Computed values

Formula & Symmetry & Theory & Remark & Result \\
\hline
tetragonal ordered MgSn$_{0.5}$Si$_{0.5}$As$_{2}$ & I-4, No. 82 & r2SCAN+rVV10 & - & net magnetic moment μ 0.0 μB/atom \\
Tl2TiO3 & Pnma & r2SCAN+rVV10 & - & formation energy -2.1 eV/atom \\
Nb3VS6 & P6322 & r2SCAN+rVV10 & - & minimum swap energy ΔE$_{swap}$ over pairs of unlike atoms 1.64 eV \\
rhombohedral Sn$_{2}$Ru$_{3}$Nb$_{2}$ & R3m, No. 160 & r2SCAN & - & formation energy -0.4 eV/atom \\
orthorhombic zinc metasilicate & Cmme, No. 67 & HSE06 (on a learned potential's structures, which DFT didn't relax again where its forces were small, with any size correction from that potential's own relaxations, and in HSE06's lattice) & - & copper interstitial migration energy along the most favorable pathway (HSE06) 0.169 eV \\
orthorhombic PtTiSi(210) slab & Pnma, No. 62 & RPBE & on (210), O next to Ti, H to Pt and Ti & dissociation barrier of adsorbed H$_{2}$O (RPBE) 0.57 eV; RPBE transition-state energy for H$_{2}$O dissociation -0.12 eV; RPBE energy of H$_{2}$O fragments coadsorbed on neighboring sites -1.28 eV \\
monoclinic Be$_{2}$ZnS$_{3}$ & Cc, No. 9 & r2SCAN & - & net magnetic moment μ 0.0 μB/atom \\
monoclinic IrHoSr$_{2}$O$_{6}$ & C2/m, No. 12 & r2SCAN & - & formation energy -2.6 eV/atom \\